Within r2SCAN+rVV10, GeB31N32 in Imm2, no. 44 is found to have a mass density of 2.49 g/cm³, a decomposition energy (negative if stable) of 83 meV per atom, a cohesive energy of 6.80 eV per atom and a density of states at the Fermi energy of 0.04 per eV per atom.

Within r2SCAN+rVV10, Sc5Pb3 in P63/mcm, no. 193 is found to have a mass density of 7.33 g/cm³, a decomposition energy (negative if stable) of -73 meV per atom, a cohesive energy of 4.41 eV per atom and a density of states at the Fermi energy of 0.57 per eV per atom.